compound	space group	system	theory	remark	average electron effective mass [mₑ]
cubic PtN2	Pa-3, No. 205	under biaxial strain of -1% in the (111) plane	GGA-PBEsol	-	0.72
Cd6S5Te	R3	+1% uniaxial strain along [1-100], other dimensions held	r²SCAN	-	0.14
monoclinic Cd3MgSeTe3	Cm, No. 8	-	r²SCAN	-	0.13
monoclinic GaIn2B2N5	Cm, No. 8	-	r²SCAN	-	0.23
rhombohedral Zn2Pb2S3Se	R3m, No. 160	-	r²SCAN	doubtful: the gap is so narrow that the bands may be inverted	0.22
tetragonal AlAgMg2Te4	I-42m, No. 121	under biaxial strain of -1% in the (100) plane	BEEF-vdW	-	0.15
tetragonal beta-Bi2O3	-	-	r²SCAN	-	0.34
triclinic C8H7BrO2	P-1, No. 2	under biaxial strain of +1% in the (001) plane	rVV10	-	6.06
Ti2PtNiGe2	R3m	-	r²SCAN	doubtful: two programs disagree under PBEsol	2.52
orthorhombic Zn3BeTeS3	Amm2, No. 38	-	BEEF-vdW	-	0.19
rhombohedral TaLaBa2O6	R-3, No. 148	-	BEEF-vdW	doubtful	0.96
trigonal Ag2MgC2O6	P-3, No. 147	-	mBEEF	-	0.65